{"formula": "montroydite (HgO)", "sg": "Pnma", "case": "N substituting for O, 1 in 16", "xc": "r²SCAN+D4", "remark": "doubtful: it includes the strain energy of another functional's geometry", "substitution energy [eV]": 3.51}
{"formula": "S2W", "case": "Mo-on-W substitution (MoW) in a sheet, 1/12 substitution", "xc": "PET-OMat-S (machine-learned potential)", "substitution energy [eV]": -0.21}
{"formula": "monoclinic ordered Cd0.25Zn0.75O", "sg": "Pm, No. 6", "case": "Mg-on-Zn substitution (MgZn) (site 1 of 3), 1/12 substitution", "xc": "PET-OMat-S (machine-learned potential)", "substitution energy [eV]": -2.40}
{"formula": "rhombohedral CN3Zr6", "sg": "R3, No. 146", "case": "O-on-N substitution (ON) (site 3 of 3), 1/9 substitution", "xc": "DFT (r2SCAN)", "substitution energy [eV]": -2.07}